At the rev-vdW-DF2 level, B3N2P (space group I-4m2) shows a CBM effective mass of 0.43 m_e.
At the AM05 level, Al2SiS (space group I-42d) shows a CBM effective mass of 0.34 m_e.
According to DFT-LDA, the barium strontium calcium oxide BaSr3Ca2O6 (space group C2/m) (remark: doubtful) has a CBM effective mass of 0.48 m_e.
At the DFT-LDA level, PbSiTeO6 (space group P312) shows a CBM effective mass of 0.46 m_e.
According to r2SCAN meta-GGA, Ag2SiSe3 (space group P21/c) has a CBM effective mass of 0.17 m_e.
According to mBJ, Ge2BiSbS5 (space group Cm) has a CBM effective mass of 0.32 m_e.
At the r2SCAN+rVV10 level, LaLu3S8 (space group P1) shows a CBM effective mass of 0.45 m_e.
At the BLYP level, the scandium indium aluminum nitride Sc3InAl2N6 (space group P3m1) shows a CBM effective mass of 0.44 m_e.
At the r2SCAN meta-GGA level, the barium bismuth selenide BaBiSe3 (space group C2/m) shows a CBM effective mass of 0.18 m_e.
At the DFT (PBEsol) level, Ga5AlP4As2 (space group P3m1) shows a CBM effective mass of 0.22 m_e.
At the MS0 level, RbNaCdSnS4 (space group I-4) shows a CBM effective mass of 0.33 m_e.
At the SG4 level, the rubidium cesium niobium selenide Rb2CsNbSe4 (space group I-42m) shows a CBM effective mass of 1.09 m_e.
According to r2SCAN meta-GGA, the lutetium silver selenide LuAgSe2 (space group P2/m) has a CBM effective mass of 0.21 m_e.
At the r2SCAN meta-GGA level, Ga3Al3Sb5As (space group P3m1) shows a CBM effective mass of 0.15 m_e.
According to DFT-LDA, In4AlSbP4 (space group Imm2) has a CBM effective mass of 0.06 m_e.
At the HSE06+D3(BJ) level, Sn2GeSe6 (space group R-3) shows a CBM effective mass of 0.27 m_e.
According to SG4, LiAlTe2 (space group I4/mcm) has a CBM effective mass of 0.27 m_e.
At the mTASK level, the lithium silver aluminum selenide LiAgAl2Se4 (space group I-42m) shows a CBM effective mass of 0.29 m_e.
At the r2SCAN+D3(BJ) level, GaIn2B2N5 (space group Cm) shows a CBM effective mass of 0.22 m_e.
According to PBEsol+D3(BJ), the cesium strontium gallium chloride CsSrGaCl6 (space group P312) has a CBM effective mass of 0.83 m_e.
At the DFT (PBEsol) level, Na2AlGaS3Te (space group P1) shows a CBM effective mass of 0.26 m_e.
According to HSE06 hybrid DFT, Al2GeS (space group I-42d) has a CBM effective mass of 0.32 m_e.
At the WC level, In2S2Te (space group I4_1md) shows a CBM effective mass of 0.21 m_e.
At the TASK level, the potassium gallium selenide KGaSe2 (space group I-42d) shows a CBM effective mass of 0.70 m_e.
According to r2SCAN meta-GGA, the strontium aluminum bismuth oxide Sr2AlBiO6 (space group I4/m) has a CBM effective mass of 0.38 m_e.
At the r2SCAN+D3(BJ) level, In6PAs5 (space group C222) shows a CBM effective mass of 0.02 m_e.
According to r2SCAN+D3(BJ), CuSCO3F3 (space group R-3) has a CBM effective mass of 1.03 m_e.
At the DFT-LDA level, the lead tin telluride Pb4SnTe5 (space group Immm) (remark: doubtful) shows a CBM effective mass of 0.11 m_e.
According to DFT (PBEsol), LiSr2O6I (space group R-3) has a CBM effective mass of 0.70 m_e.
At the r2SCAN meta-GGA level, the scandium chromium nitride Sc2CrN3 (space group C2/m) (remark: doubtful) shows a CBM effective mass of 0.29 m_e.
According to DFT (PBEsol), MgPbSSe (space group R3m) has a CBM effective mass of 0.27 m_e.
At the mTASK level, LuSc3S3O4 (space group Amm2) (remark: doubtful) shows a CBM effective mass of 0.39 m_e.